Relaxed structures from a DFT study of interstitial O near the interface of SiO2 on 4H-SiC(11-20)

They can include metastable forms and reference structures, such as a clean host or a free molecule. Learned potentials proposed many of the starting structures, and made any amorphous part.

A periodic cell (C80H4O58Si106), relaxed in r2SCAN:
248
Lattice="10.6618 0 0 0 10.0772 0 0.455 0.5969 26.1351" pbc="T T T"
C 8.117 2.088 0.542
Si 2.804 0.149 0.62
C 2.836 2.073 0.59
C 6.407 9.53 0.641
Si 8.116 0.183 0.735
Si 4.575 5.184 0.722
Si 9.883 5.349 0.747
C 4.555 7.077 0.665
C 10.05 7.215 0.74
Si 6.341 7.645 0.688
Si 1.03 2.626 0.769
Si 6.345 2.738 0.759
C 0.909 4.522 0.756
C 6.356 4.599 0.786
C 1.084 9.505 0.752
Si 1.175 7.66 0.881
Si 9.034 2.728 2.147
Si 0.129 0.163 2.224
Si 5.443 0.157 2.169
C 5.468 2.045 2.243
Si 3.701 2.671 2.184
C 3.682 4.552 2.24
C 7.271 7.106 2.232
Si 9.049 7.761 2.235
C 3.672 9.615 2.197
C 9.017 9.648 2.24
C 0.127 2.049 2.261
C 9.027 4.615 2.256
Si 1.901 5.158 2.273
Si 7.252 5.219 2.289
Si 3.717 7.708 2.251
C 1.98 7.028 2.368
Si 2.801 0.165 3.749
C 2.799 2.058 3.739
C 8.136 2.086 3.719
C 6.356 9.617 3.727
Si 8.128 0.192 3.764
Si 1.017 2.678 3.794
Si 6.354 2.686 3.777
C 1.017 4.558 3.811
C 6.349 4.574 3.803
Si 4.576 5.199 3.781
Si 9.911 5.209 3.797
C 4.611 7.099 3.777
C 9.917 7.11 3.784
Si 1.036 7.715 3.821
Si 6.379 7.73 3.769
C 1.028 9.605 3.765
Si 0.134 0.166 5.309
Si 5.465 0.167 5.287
C 0.131 2.057 5.324
C 5.466 2.061 5.31
Si 3.687 2.683 5.292
Si 9.019 2.693 5.292
C 3.688 4.573 5.317
C 9.019 4.58 5.325
Si 1.914 5.202 5.335
Si 7.242 5.208 5.329
C 1.922 7.097 5.347
C 7.253 7.105 5.313
Si 3.7 7.723 5.31
Si 9.025 7.732 5.317
C 3.689 9.613 5.293
C 9.014 9.623 5.303
Si 2.799 0.167 6.838
Si 8.129 0.173 6.843
C 2.797 2.062 6.834
C 8.128 2.067 6.837
C 4.585 7.101 6.844
Si 6.36 7.728 6.846
C 6.352 9.617 6.834
Si 1.019 2.686 6.863
Si 6.35 2.688 6.853
C 1.023 4.575 6.869
C 6.354 4.577 6.863
Si 4.579 5.206 6.854
Si 9.91 5.21 6.859
C 9.914 7.106 6.854
Si 1.03 7.727 6.869
C 1.021 9.616 6.851
C 5.46 2.065 8.393
C 10.789 2.067 8.406
Si 3.682 2.686 8.377
Si 9.014 2.691 8.386
C 3.691 4.575 8.392
C 9.022 4.58 8.392
Si 1.915 5.208 8.405
Si 7.246 5.21 8.396
C 1.919 7.104 8.401
C 7.25 7.105 8.383
Si 3.695 7.726 8.379
Si 9.025 7.731 8.39
C 3.685 9.614 8.379
C 9.014 9.62 8.383
Si 5.461 10.247 8.379
Si 10.791 10.25 8.393
C 2.788 2.06 9.907
C 8.12 2.068 9.927
Si 6.344 2.689 9.94
C 1.029 4.579 9.945
C 6.36 4.578 9.936
Si 4.584 5.206 9.929
Si 9.916 5.211 9.925
C 4.591 7.1 9.904
C 9.922 7.107 9.924
Si 1.032 7.732 9.935
Si 6.366 7.73 9.918
C 1.013 9.623 9.935
C 6.346 9.62 9.921
Si 2.791 10.244 9.921
Si 8.123 10.249 9.922
Si 1.014 2.692 9.953
Si 3.668 2.683 11.44
C 7.279 7.108 11.446
Si 3.704 7.716 11.434
C 5.445 2.07 11.485
C 10.773 2.084 11.516
Si 9.003 2.695 11.467
C 3.696 4.565 11.466
C 9.034 4.583 11.46
Si 1.929 5.213 11.482
Si 7.256 5.211 11.468
C 1.928 7.107 11.465
Si 9.05 7.739 11.464
C 3.677 9.606 11.46
C 9.006 9.625 11.459
Si 5.442 10.255 11.46
Si 10.782 10.261 11.48
C 2.735 2.039 12.921
C 4.648 7.041 12.907
C 8.084 2.052 13.001
Si 6.33 2.693 13.044
C 6.378 4.576 13.024
Si 4.596 5.164 13.01
Si 9.949 5.235 12.976
C 9.953 7.118 13.009
Si 1.072 7.748 13.018
Si 6.383 7.744 12.958
C 0.997 9.624 13.017
C 6.304 9.635 12.994
Si 2.764 10.237 12.997
Si 8.083 10.232 12.994
Si 1.018 2.729 13.069
C 1.08 4.626 13.056
Si 3.565 2.6 14.447
Si 3.856 7.685 14.407
Si 8.972 2.736 14.45
C 9.035 4.616 14.486
Si 7.285 5.306 14.503
C 2.073 7.211 14.54
C 7.261 7.167 14.505
Si 9.02 7.708 14.534
C 3.718 9.527 14.489
C 8.987 9.563 14.475
Si 10.696 10.223 14.52
C 5.354 2.046 14.573
C 10.718 2.042 14.595
C 3.723 4.504 14.595
Si 1.99 5.331 14.607
Si 5.445 10.229 14.587
H 8.495 9.94 15.38
H 2.866 2.086 15.64
O 4.759 7.268 15.742
O 0.959 5.059 15.835
O 3.058 9.48 15.817
O 6.198 9.475 15.842
O 5.466 2.701 15.888
O 6.434 5.013 15.868
Si 10.013 5.319 15.924
O 9.7 6.929 15.86
O 0.559 9.472 15.873
O 8.446 2.344 15.973
O 0.335 2.434 16.004
Si 4.985 4.294 15.997
Si 6.296 7.828 15.975
Si 1.78 8.41 15.97
Si 9.679 2.809 16.953
O 9.597 4.43 17.228
O 4.349 4.639 17.428
O 6.949 7.504 17.427
O 1.646 7.606 17.355
O 9.679 2.071 18.355
Si 7.182 8.133 18.915
Si 4.534 4.315 18.992
Si 1.711 7.807 18.954
O 8.6 8.934 18.963
O 3.286 8.065 19.222
O 5.853 9.021 19.191
O 3.957 2.862 19.299
O 0.619 8.943 19.345
O 6.099 4.329 19.366
O 3.74 10.475 19.558
O 1.376 6.492 19.848
Si 9.309 2.128 19.924
O 3.734 5.372 19.887
Si 4.385 9.052 19.858
Si 9.827 9.236 20.002
O 7.301 7.065 20.108
Si 3.293 1.755 20.233
O 1.697 1.982 20.245
O 7.756 2.461 20.151
O 9.687 0.683 20.493
O 10.165 3.224 20.745
Si 6.856 3.696 20.651
Si 2.453 5.725 20.799
Si 0.993 2.981 21.303
O 7.714 4.862 21.339
O 1.761 4.398 21.395
O 9.723 8.412 21.38
O 4.495 8.743 21.44
Si 7.179 6.363 21.56
O 3.713 1.766 21.793
O 5.799 3.228 21.758
O 5.628 6.455 22.014
O 2.995 6.636 22.029
Si 4.383 7.417 22.364
Si 4.99 2.19 22.671
O 8.117 6.988 22.721
O 1.024 2.285 22.777
Si 8.991 8.338 22.81
O 5.893 0.908 22.998
O 7.965 9.537 23.133
Si 7.17 0.606 23.937
O 4.433 7.877 23.911
O 8.104 1.94 23.954
O 4.536 2.879 24.048
O 10.134 8.277 23.961
O 10.078 3.705 24.119
Si 0.906 3.082 24.173
O 7.916 4.535 24.174
O 2.241 4.001 24.336
O 6.583 5.201 24.256
Si 8.724 3.145 24.811
Si 3.649 3.658 25.132
Si 7.675 5.874 25.407
Si 3.971 8.339 25.38
Si 10.297 8.96 25.409
O 6.46 10.458 25.403
O 7.474 7.522 25.492
O 0.968 9.933 25.525
O 3.87 9.979 25.479
O 9.146 10.097 25.543
O 0.811 2.394 25.641
O 4.268 5.101 25.561
H 6.082 2.909 25.687
O 9.302 5.708 25.665
O 2.481 7.731 25.701
H 1.901 5.512 26.025

A periodic cell (C80H4O58Si106, charge +1, net moment 1 μB), relaxed in r2SCAN:
248
Lattice="10.6618 0 0 0 10.0772 0 0.455 0.5969 26.1351" pbc="T T T"
Si 2.822 0.18 0.618
C 2.82 2.08 0.592
C 8.119 2.095 0.553
C 4.575 7.104 0.636
C 6.419 9.552 0.649
Si 8.119 0.221 0.745
Si 1.013 2.618 0.746
C 0.888 4.519 0.746
Si 4.604 5.206 0.654
Si 9.835 5.305 0.716
Si 6.384 7.664 0.711
C 1.056 9.55 0.722
Si 6.342 2.747 0.753
C 6.344 4.602 0.814
C 10.03 7.189 0.754
Si 1.147 7.57 0.868
Si 9.008 2.718 2.137
Si 5.445 0.179 2.168
Si 3.702 2.692 2.177
C 3.679 4.58 2.212
Si 3.736 7.721 2.228
C 3.668 9.624 2.194
Si 0.093 0.146 2.271
C 0.122 2.033 2.252
C 5.461 2.059 2.263
C 9.013 4.607 2.257
Si 1.896 5.15 2.252
Si 7.231 5.218 2.289
C 7.261 7.108 2.282
Si 9.024 7.75 2.261
C 9.004 9.637 2.257
C 1.983 7.053 2.365
Si 2.802 0.176 3.747
C 2.796 2.068 3.738
C 8.13 2.085 3.73
C 6.345 9.622 3.737
Si 8.114 0.194 3.777
Si 1.017 2.677 3.786
Si 6.346 2.693 3.783
C 1.011 4.564 3.801
C 6.34 4.577 3.817
Si 4.569 5.206 3.763
Si 9.901 5.207 3.788
C 4.602 7.107 3.774
C 9.917 7.108 3.792
Si 1.031 7.717 3.83
Si 6.371 7.736 3.789
C 1.028 9.606 3.775
Si 0.128 0.171 5.318
Si 5.458 0.175 5.291
C 0.127 2.062 5.323
C 5.46 2.065 5.323
Si 3.684 2.69 5.289
Si 9.013 2.696 5.291
C 3.683 4.579 5.312
C 9.014 4.582 5.327
Si 1.91 5.203 5.327
Si 7.235 5.213 5.331
C 1.919 7.098 5.349
C 7.248 7.109 5.331
Si 3.696 7.728 5.305
Si 9.019 7.733 5.324
C 3.683 9.618 5.296
C 9.011 9.624 5.312
Si 2.796 0.173 6.837
Si 8.124 0.176 6.848
C 2.793 2.067 6.836
C 8.124 2.07 6.843
Si 4.575 5.211 6.847
C 4.582 7.106 6.845
C 6.348 9.621 6.841
Si 1.016 2.691 6.859
Si 6.347 2.693 6.854
C 1.02 4.578 6.868
C 6.35 4.58 6.871
Si 9.907 5.213 6.855
C 9.913 7.108 6.86
Si 1.026 7.729 6.869
Si 6.356 7.733 6.853
C 1.019 9.619 6.856
C 5.455 2.067 8.399
C 10.785 2.07 8.408
Si 3.678 2.692 8.372
Si 9.012 2.696 8.383
C 3.687 4.579 8.391
C 9.019 4.583 8.395
Si 1.913 5.213 8.399
Si 7.245 5.215 8.393
C 1.918 7.108 8.403
C 7.249 7.108 8.391
Si 3.693 7.73 8.376
Si 9.023 7.734 8.391
C 3.683 9.618 8.382
C 9.013 9.623 8.389
Si 5.458 10.25 8.38
Si 10.789 10.253 8.393
C 2.783 2.064 9.907
C 8.117 2.07 9.931
Si 1.009 2.698 9.947
Si 6.345 2.695 9.93
C 1.028 4.583 9.945
C 6.357 4.581 9.94
Si 4.582 5.212 9.922
Si 9.916 5.216 9.921
C 4.59 7.104 9.907
C 9.922 7.11 9.927
Si 1.031 7.736 9.933
Si 6.365 7.732 9.918
C 1.012 9.628 9.938
C 6.346 9.622 9.926
Si 2.789 10.248 9.918
Si 8.123 10.252 9.923
Si 3.662 2.691 11.427
C 7.282 7.108 11.45
Si 3.703 7.72 11.433
C 5.437 2.069 11.485
C 10.77 2.088 11.52
Si 8.999 2.701 11.462
C 3.695 4.571 11.465
C 9.034 4.585 11.462
Si 1.928 5.22 11.477
Si 7.26 5.215 11.461
C 1.93 7.112 11.466
Si 9.054 7.741 11.464
C 3.678 9.611 11.464
C 9.008 9.629 11.462
Si 5.442 10.252 11.459
Si 10.783 10.265 11.479
C 2.737 2.045 12.919
C 4.651 7.049 12.911
C 8.073 2.05 13.011
Si 6.329 2.701 13.006
C 6.375 4.572 13.027
Si 4.598 5.171 13.002
Si 9.952 5.242 12.977
C 9.958 7.124 13.011
Si 6.391 7.738 12.96
Si 1.077 7.755 13.015
C 1.001 9.631 13.018
C 6.31 9.632 12.994
Si 2.766 10.243 12.993
Si 8.091 10.229 12.996
Si 1.01 2.74 13.067
C 1.084 4.633 13.055
Si 3.54 2.625 14.437
Si 3.874 7.682 14.42
Si 8.972 2.744 14.455
C 9.042 4.62 14.485
Si 7.298 5.303 14.502
C 2.086 7.229 14.538
C 7.266 7.16 14.507
Si 9.027 7.708 14.538
C 3.718 9.547 14.505
C 8.99 9.565 14.479
Si 10.7 10.229 14.522
C 5.353 2.032 14.615
C 10.719 2.047 14.594
C 3.728 4.51 14.596
Si 1.99 5.343 14.605
Si 5.485 10.204 14.592
H 8.506 9.944 15.388
H 2.878 2.096 15.645
O 0.966 5.07 15.833
O 4.772 7.264 15.752
O 3.068 9.496 15.81
O 5.505 2.689 15.855
O 6.444 4.983 15.863
Si 10.019 5.324 15.931
O 9.711 6.934 15.859
O 0.571 9.489 15.874
O 6.215 9.46 15.852
O 0.331 2.445 15.996
O 8.445 2.35 15.971
Si 4.98 4.313 15.999
Si 6.318 7.812 15.992
Si 1.781 8.42 15.978
Si 9.676 2.812 16.961
O 9.599 4.434 17.227
O 1.65 7.599 17.342
O 4.348 4.597 17.428
O 6.992 7.475 17.421
O 9.668 2.067 18.35
Si 1.736 7.798 18.949
Si 7.213 8.117 18.916
Si 4.552 4.288 19.006
O 8.636 8.908 18.963
O 5.881 9.018 19.131
O 3.318 8.045 19.17
O 3.974 2.838 19.303
O 6.123 4.307 19.348
O 0.652 8.941 19.335
O 3.751 10.455 19.514
O 1.397 6.477 19.828
Si 4.415 9.038 19.81
Si 9.316 2.123 19.93
O 3.753 5.362 19.87
Si 9.862 9.23 20.002
O 7.305 7.051 20.106
Si 3.309 1.72 20.229
O 1.716 1.959 20.239
O 7.763 2.444 20.168
O 9.708 0.678 20.479
O 10.187 3.223 20.723
Si 6.859 3.683 20.656
Si 2.471 5.71 20.787
Si 1.011 2.966 21.29
O 7.715 4.843 21.349
O 1.787 4.38 21.378
O 9.78 8.426 21.39
O 4.543 8.722 21.38
Si 7.194 6.35 21.566
O 5.766 3.229 21.732
O 3.739 1.7 21.785
O 5.639 6.442 22.006
O 3.011 6.634 22.001
Si 4.397 7.422 22.337
Si 5.003 2.171 22.663
O 8.188 6.96 22.68
O 1.033 2.274 22.766
Si 9.02 8.327 22.804
O 5.945 0.921 22.995
O 7.989 9.51 23.156
O 4.319 7.997 23.838
Si 7.22 0.62 23.937
O 8.192 1.911 23.965
O 4.521 2.855 24.036
O 10.164 8.272 23.969
Si 0.879 3.093 24.147
O 10.074 3.738 24.075
O 2.225 3.996 24.334
O 7.594 4.365 24.489
O 6.306 6.392 24.52
Si 8.692 3.225 24.777
Si 3.638 3.644 25.111
Si 7.623 5.819 25.353
Si 3.986 8.366 25.352
Si 10.213 8.897 25.438
O 6.486 10.439 25.399
O 3.852 10.005 25.482
O 0.8 2.382 25.617
O 4.255 5.072 25.551
O 9.296 5.652 25.616
O 0.983 9.877 25.601
O 9.205 10.138 25.573
O 7.741 7.594 25.659
O 2.486 7.748 25.701
H 6.002 2.831 25.772
H 1.875 5.488 26.003

A periodic cell (C80H4O58Si106, charge -1, net moment 1 μB), relaxed in r2SCAN:
248
Lattice="10.6618 0 0 0 10.0772 0 0.455 0.5969 26.1351" pbc="T T T"
C 8.062 2.086 0.547
Si 2.786 0.163 0.627
C 2.835 2.069 0.598
C 6.391 9.475 0.647
Si 8.082 0.202 0.709
Si 1.029 2.694 0.712
Si 4.585 5.177 0.75
Si 9.932 5.343 0.742
C 4.546 7.069 0.678
C 10.037 7.223 0.718
Si 6.342 7.591 0.691
Si 6.318 2.71 0.829
C 0.971 4.577 0.791
C 1.066 9.522 0.763
C 6.341 4.581 0.873
Si 1.163 7.672 0.884
Si 9.024 2.721 2.112
Si 5.432 0.137 2.179
Si 0.115 0.186 2.217
C 0.13 2.067 2.23
Si 3.685 2.659 2.197
C 7.276 7.089 2.247
Si 9.046 7.765 2.224
C 3.661 9.61 2.207
C 9.001 9.654 2.226
C 5.445 2.024 2.307
C 3.686 4.547 2.266
C 9.044 4.615 2.26
Si 1.92 5.177 2.291
Si 7.268 5.21 2.331
Si 3.715 7.712 2.257
C 1.979 7.046 2.377
C 8.138 2.084 3.724
C 6.354 9.606 3.739
Si 2.792 0.164 3.751
Si 8.125 0.191 3.755
C 2.786 2.054 3.757
Si 1.008 2.679 3.776
Si 6.353 2.673 3.801
C 1.022 4.562 3.822
C 6.356 4.563 3.837
Si 4.584 5.191 3.791
Si 9.918 5.207 3.796
C 4.612 7.093 3.786
C 9.917 7.111 3.783
Si 1.033 7.723 3.823
Si 6.381 7.723 3.773
C 1.017 9.613 3.768
Si 0.131 0.167 5.307
Si 5.463 0.16 5.291
C 0.128 2.057 5.323
C 5.463 2.052 5.336
Si 3.683 2.677 5.297
Si 9.018 2.689 5.287
C 3.691 4.567 5.331
C 9.024 4.576 5.333
Si 1.916 5.198 5.338
Si 7.248 5.201 5.346
C 7.256 7.097 5.323
Si 3.701 7.718 5.311
Si 9.026 7.728 5.314
C 3.687 9.607 5.3
C 9.013 9.62 5.304
C 1.923 7.096 5.352
Si 2.8 0.161 6.839
Si 8.129 0.167 6.841
C 2.796 2.055 6.843
C 8.129 2.061 6.842
Si 6.363 7.721 6.849
C 6.353 9.608 6.842
Si 1.019 2.681 6.858
Si 6.351 2.679 6.864
C 1.027 4.569 6.877
C 6.358 4.569 6.88
Si 4.583 5.199 6.86
Si 9.915 5.203 6.86
C 4.588 7.094 6.851
C 9.918 7.1 6.858
Si 1.032 7.722 6.869
C 1.021 9.611 6.854
C 5.462 2.055 8.405
C 10.792 2.059 8.406
Si 3.684 2.678 8.38
Si 9.017 2.683 8.385
C 3.695 4.566 8.399
C 9.027 4.572 8.398
Si 1.92 5.2 8.406
Si 7.251 5.201 8.403
C 1.923 7.096 8.405
C 7.255 7.096 8.389
Si 3.7 7.717 8.38
Si 9.03 7.722 8.389
C 3.688 9.606 8.383
C 9.017 9.611 8.385
Si 5.464 10.238 8.382
Si 10.794 10.242 8.391
C 2.792 2.05 9.911
C 8.124 2.057 9.928
Si 1.018 2.681 9.949
Si 6.348 2.679 9.944
C 1.035 4.569 9.949
C 6.365 4.568 9.944
Si 4.59 5.195 9.932
Si 9.922 5.201 9.926
C 4.596 7.089 9.908
C 9.927 7.096 9.927
Si 1.037 7.721 9.936
Si 6.371 7.719 9.921
C 1.017 9.613 9.935
C 6.35 9.609 9.926
Si 2.796 10.234 9.921
Si 8.128 10.239 9.921
Si 3.674 2.671 11.441
Si 3.71 7.704 11.436
C 5.45 2.057 11.49
C 10.779 2.071 11.51
Si 9.008 2.682 11.464
C 3.702 4.553 11.469
C 9.041 4.571 11.463
Si 1.936 5.202 11.483
Si 7.263 5.198 11.471
C 1.935 7.095 11.468
C 7.285 7.095 11.451
Si 9.056 7.726 11.466
C 3.683 9.594 11.462
C 9.012 9.613 11.46
Si 5.448 10.242 11.463
Si 10.788 10.249 11.476
C 2.743 2.025 12.921
C 4.654 7.027 12.91
C 8.088 2.037 12.995
Si 6.336 2.678 13.046
C 6.385 4.561 13.026
Si 4.603 5.149 13.013
Si 9.957 5.222 12.978
C 9.96 7.104 13.012
Si 1.08 7.734 13.021
Si 6.389 7.728 12.963
C 1.006 9.609 13.011
C 6.311 9.619 12.996
Si 2.772 10.223 12.996
Si 8.089 10.216 12.993
Si 1.026 2.716 13.056
C 1.089 4.614 13.057
Si 3.574 2.584 14.447
Si 8.983 2.721 14.437
Si 3.862 7.671 14.41
C 9.044 4.6 14.485
Si 7.294 5.288 14.504
C 7.267 7.148 14.508
C 2.079 7.2 14.547
Si 9.026 7.689 14.54
C 3.728 9.513 14.488
C 8.993 9.546 14.473
Si 10.702 10.209 14.507
C 5.363 2.027 14.575
C 10.728 2.027 14.565
C 3.732 4.487 14.596
Si 1.999 5.317 14.611
Si 5.457 10.208 14.592
H 8.507 9.927 15.38
H 2.876 2.068 15.639
O 4.764 7.248 15.743
O 0.968 5.05 15.839
O 6.206 9.447 15.846
O 3.07 9.474 15.815
O 5.471 2.679 15.891
O 6.446 4.987 15.865
Si 10.02 5.294 15.93
O 9.703 6.906 15.865
O 0.57 9.471 15.862
O 8.469 2.314 15.956
O 0.362 2.428 15.962
Si 4.994 4.274 16.001
Si 6.302 7.799 15.988
Si 1.789 8.408 15.977
Si 9.714 2.767 16.93
O 9.612 4.385 17.223
O 4.354 4.628 17.418
O 6.953 7.44 17.43
O 1.65 7.637 17.375
O 9.759 1.968 18.291
Si 7.143 8.08 18.929
Si 4.498 4.413 19.009
Si 1.665 7.951 18.966
O 8.541 8.901 18.977
O 5.822 8.983 19.111
O 3.181 8.401 19.228
O 0.514 9.036 19.29
O 3.805 3.038 19.397
O 6.052 4.363 19.407
O 4.071 0.597 19.8
Si 9.334 2.144 19.846
O 3.773 5.624 19.772
O 7.786 2.534 19.943
O 1.385 6.656 19.887
Si 4.433 9.133 19.91
Si 9.749 9.268 20.014
O 7.209 7.049 20.162
O 1.693 1.876 20.308
Si 3.303 1.864 20.363
O 9.582 0.709 20.505
O 10.202 3.271 20.581
Si 6.876 3.669 20.617
Si 2.477 5.807 20.743
O 1.845 4.397 21.099
Si 0.996 3.03 21.244
O 7.725 4.821 21.343
O 9.679 8.43 21.38
O 4.61 8.608 21.419
Si 7.185 6.31 21.609
O 5.919 3.038 21.721
O 3.636 1.981 21.936
O 3.025 6.601 22.047
O 5.666 6.328 22.185
Si 4.42 7.342 22.407
Si 5.022 2.157 22.723
O 8.139 6.952 22.741
O 0.989 2.551 22.753
Si 8.968 8.335 22.824
O 5.72 0.726 22.985
O 7.908 9.509 23.142
O 0.657 5.21 23.828
O 9.752 3.486 23.889
O 4.43 7.881 23.927
Si 7.016 10.598 23.937
O 7.731 1.953 24.02
O 10.129 8.32 23.952
O 4.804 2.872 24.137
Si 0.775 3.562 24.054
O 2.464 3.886 24.262
O 7.463 4.53 24.489
Si 8.466 3.202 24.732
Si 3.76 3.611 25.125
Si 3.965 8.348 25.391
Si 10.29 9.007 25.396
O 6.37 10.266 25.41
Si 7.749 5.747 25.535
O 7.447 7.379 25.501
O 0.929 10.018 25.546
O 3.836 9.984 25.49
O 9.103 10.104 25.522
O 0.685 2.779 25.55
O 4.391 5.065 25.567
O 9.357 5.581 25.682
O 2.469 7.756 25.706
H 5.998 2.829 25.83
H 1.947 5.539 26.035

A periodic cell (C80H4O58Si106), relaxed in r2SCAN:
248
Lattice="10.6618 0 0 0 10.0772 0 0.455 0.5969 26.1351" pbc="T T T"
C 8.113 2.119 0.55
Si 2.775 0.162 0.633
C 2.797 2.059 0.601
C 4.591 7.155 0.566
Si 8.128 0.233 0.735
Si 6.326 2.75 0.75
C 0.87 4.523 0.742
Si 9.833 5.349 0.713
C 10.046 7.21 0.737
Si 6.426 7.695 0.682
C 6.426 9.573 0.65
Si 0.99 2.626 0.761
C 1.065 9.507 0.765
C 6.276 4.597 0.851
Si 1.168 7.666 0.863
Si 9.006 2.74 2.142
Si 0.117 0.169 2.228
Si 5.451 0.157 2.171
Si 3.71 2.622 2.16
C 8.997 4.629 2.249
Si 1.862 5.171 2.23
Si 3.746 7.681 2.195
Si 9.048 7.767 2.233
C 3.678 9.601 2.186
C 9.014 9.655 2.245
C 5.467 2.039 2.26
C 0.107 2.056 2.266
Si 7.219 5.245 2.282
C 1.994 7.025 2.344
C 7.268 7.127 2.266
C 3.571 4.441 2.453
Si 2.808 0.144 3.741
C 8.13 2.09 3.729
C 6.355 9.621 3.739
Si 8.128 0.196 3.766
C 2.791 2.05 3.753
Si 1.008 2.675 3.786
Si 6.349 2.686 3.784
C 1.011 4.558 3.811
C 6.355 4.574 3.824
Si 4.611 5.214 3.796
Si 9.891 5.222 3.78
C 4.616 7.098 3.759
C 9.925 7.117 3.782
Si 1.047 7.712 3.808
Si 6.386 7.739 3.781
C 1.032 9.605 3.763
Si 0.139 0.165 5.309
Si 5.47 0.169 5.292
C 0.132 2.059 5.325
C 5.466 2.062 5.322
Si 3.69 2.678 5.297
Si 9.017 2.694 5.292
C 3.684 4.568 5.33
C 9.027 4.581 5.326
Si 1.913 5.207 5.33
Si 7.252 5.213 5.34
C 1.928 7.099 5.34
C 7.259 7.107 5.325
Si 3.704 7.721 5.299
Si 9.032 7.736 5.317
C 3.694 9.61 5.294
C 9.019 9.626 5.306
Si 2.804 0.164 6.839
Si 8.134 0.174 6.846
C 2.8 2.06 6.838
C 8.131 2.069 6.842
C 4.591 7.103 6.84
C 6.357 9.618 6.839
Si 1.022 2.686 6.862
Si 6.354 2.688 6.86
C 1.028 4.575 6.868
C 6.361 4.577 6.872
Si 4.592 5.211 6.865
Si 9.916 5.212 6.859
C 9.921 7.107 6.856
Si 1.035 7.727 6.867
Si 6.368 7.731 6.853
C 1.026 9.616 6.852
C 5.465 2.064 8.4
C 10.794 2.067 8.407
Si 3.688 2.684 8.381
Si 9.018 2.692 8.389
C 3.695 4.574 8.394
C 9.028 4.58 8.393
Si 1.921 5.209 8.405
Si 7.253 5.211 8.403
C 1.925 7.104 8.399
C 7.256 7.105 8.389
Si 3.701 7.726 8.379
Si 9.031 7.731 8.392
C 3.69 9.614 8.381
C 9.02 9.62 8.386
Si 5.467 10.247 8.385
Si 10.797 10.249 8.395
C 2.793 2.059 9.91
C 8.126 2.067 9.929
Si 6.35 2.688 9.946
C 1.035 4.578 9.945
C 6.366 4.577 9.94
Si 4.591 5.206 9.934
Si 9.922 5.211 9.927
C 4.596 7.099 9.905
C 9.928 7.106 9.926
Si 1.038 7.731 9.936
Si 6.372 7.73 9.923
C 1.018 9.622 9.936
C 6.351 9.619 9.926
Si 2.797 10.243 9.924
Si 8.129 10.249 9.925
Si 1.019 2.691 9.955
Si 3.674 2.681 11.444
Si 3.709 7.714 11.437
C 5.45 2.068 11.489
C 10.779 2.082 11.518
Si 9.008 2.693 11.47
C 3.701 4.563 11.468
C 9.04 4.581 11.461
Si 1.935 5.211 11.484
Si 7.263 5.209 11.473
C 1.934 7.105 11.466
C 7.284 7.106 11.45
Si 9.056 7.737 11.467
C 3.683 9.604 11.463
C 9.011 9.624 11.462
Si 5.448 10.253 11.466
Si 10.788 10.259 11.482
C 2.741 2.036 12.924
C 4.653 7.038 12.91
C 8.09 2.05 13.002
Si 6.336 2.69 13.049
C 6.383 4.572 13.027
Si 4.602 5.161 13.015
Si 9.955 5.233 12.979
C 9.958 7.116 13.01
Si 1.078 7.745 13.021
Si 6.388 7.741 12.964
C 1.003 9.621 13.017
C 6.309 9.632 12.998
Si 2.769 10.233 13.002
Si 8.088 10.229 12.997
Si 1.024 2.727 13.072
C 1.086 4.624 13.056
Si 3.861 7.681 14.413
Si 3.572 2.595 14.451
Si 8.978 2.734 14.453
C 9.041 4.613 14.487
Si 7.292 5.302 14.506
C 2.078 7.207 14.542
C 7.267 7.162 14.508
Si 9.025 7.704 14.538
C 3.724 9.522 14.495
C 8.991 9.56 14.476
Si 10.7 10.222 14.52
C 5.36 2.041 14.578
C 10.722 2.04 14.596
C 3.729 4.499 14.599
Si 1.996 5.327 14.61
Si 5.452 10.222 14.595
H 8.501 9.937 15.382
H 2.871 2.081 15.643
O 4.766 7.26 15.745
O 0.964 5.052 15.836
O 3.064 9.472 15.823
O 6.205 9.464 15.848
O 5.47 2.695 15.892
O 6.441 5.005 15.869
Si 10.019 5.313 15.928
O 9.707 6.924 15.861
O 0.565 9.474 15.871
O 8.449 2.34 15.972
O 0.336 2.428 16.007
Si 4.991 4.289 16.003
Si 6.304 7.816 15.985
Si 1.78 8.406 15.973
Si 9.68 2.801 16.958
O 9.6 4.423 17.229
O 4.357 4.631 17.434
O 6.963 7.479 17.432
O 1.62 7.603 17.353
O 9.672 2.061 18.357
Si 7.177 8.139 18.914
Si 4.559 4.311 18.999
Si 1.702 7.798 18.954
O 8.601 8.93 18.955
O 5.844 9.042 19.114
O 3.282 8.057 19.19
O 4.036 2.838 19.306
O 6.126 4.372 19.365
O 0.61 8.925 19.371
O 3.713 10.469 19.555
O 1.375 6.473 19.835
Si 4.386 9.052 19.808
Si 9.311 2.125 19.931
O 3.726 5.345 19.889
Si 9.812 9.225 20.015
Si 3.324 1.761 20.243
O 1.733 2.017 20.235
O 7.762 2.481 20.16
O 7.274 7.121 20.156
O 9.681 0.676 20.498
O 10.179 3.22 20.735
Si 6.873 3.727 20.654
Si 2.449 5.717 20.799
Si 1.002 2.98 21.307
O 7.733 4.892 21.345
O 1.753 4.407 21.423
O 9.668 8.393 21.386
O 4.549 8.728 21.374
Si 7.168 6.378 21.593
O 5.796 3.276 21.746
O 3.745 1.775 21.804
O 5.617 6.443 22.037
O 2.993 6.656 22.002
Si 4.38 7.44 22.336
Si 5.013 2.239 22.681
O 1.022 2.252 22.766
O 8.101 6.97 22.793
Si 8.971 8.341 22.837
O 5.928 0.973 23.024
O 7.947 9.539 23.151
O 4.321 8.037 23.827
Si 7.211 0.655 23.955
O 8.182 1.947 23.97
O 4.555 2.959 24.049
O 10.14 8.298 23.958
O 10.086 3.746 24.06
Si 0.869 3.062 24.155
O 2.212 3.961 24.33
O 7.643 4.414 24.448
O 6.096 6.202 24.669
Si 8.709 3.253 24.783
Si 3.6 3.631 25.143
Si 7.65 5.897 25.241
Si 3.956 8.457 25.324
Si 10.267 8.963 25.419
O 3.831 10.086 25.444
O 6.47 10.476 25.412
O 0.955 9.927 25.542
O 0.767 2.395 25.639
O 9.285 5.649 25.623
O 7.79 7.601 25.645
O 9.155 10.133 25.553
O 4.057 5.076 25.718
O 2.502 7.782 25.693
H 5.997 2.863 25.75
H 1.856 5.512 26.007
Si 5.332 6.007 26.085
